aqueous [Zr(C3H4O3)(OH)2(H2O)3] (distorted pentagonal bipyramidal, singlet, ligand bound by 1 alcohol O and 1 carboxyl O; ligand, in any protonation state: L-lactate) was studied in ωB97M-V/SMD//B3LYP-D4 with no outer waters, where its Wiberg bond order from Zr to the ligand's alcohol O equals 0.78, its Zr–O(carboxyl) Wiberg bond index equals 0.44, its smallest Wiberg bond order among the Zr–OH bonds equals 0.74, its largest Wiberg index between zirconium and any coordinated OH⁻ equals 0.83, its min. Zr–O(aqua) Wiberg bond order (WBO) equals 0.26 and its Zr–H₂O Wiberg bond order (highest value) equals 0.30.
[Zr(C<sub>4</sub>H<sub>3</sub>O<sub>6</sub>)(OH)(H<sub>2</sub>O)<sub>3</sub>] (solvent: water) (pentagonal bipyramidal, singlet, ligand bound by 1 alcohol O and 2 carboxyl O, protonated at alcohol O; ligand, in any protonation state: L-tartrate) was studied in ωB97M-V/SMD//B3LYP-D4 with no outer waters, where its Wiberg bond order from Zr to the ligand's alcohol O equals 0.73, its smallest Wiberg index between zirconium and a coordinated carboxyl oxygen equals 0.42, its maximum Zr–O(carboxyl) Wiberg bond index (WBI) equals 0.49, its Wiberg index for the zirconium–hydroxide bond equals 1.01, its min. Zr–O(aqua) Wiberg bond order (WBO) equals 0.30 and its Zr–H₂O Wiberg bond order (highest value) equals 0.33.